Simulation summary

formula	case	functional	remark	backward reaction barrier [eV]
amorphous SiO2 with 4.1 OH per nm²	etch step (*O)3Si(OH) + HF(g) → (*O)2SiF(OH) + *OH (HF breaking the Si-O back bond, with a neighbouring group of the surface as the proton's relay), at a site where one Si atom starts bonded to O at 1.60, O at 1.63, O at 1.64, O at 1.64 Å, 1.45 nm² cell	ωB97M-V//r2SCAN+rVV10 with a CCSD(T) cluster correction	r2SCAN+rVV10 missed its lab check on barriers; a higher saddle may lie on the way; a lower path may exist; one patch of a glass that a learned potential made; one site of one small amorphous model; the saddle covers only a later part of the step; the saddle covers only part of the step; the surface is metastable, as it has a lower form	1.86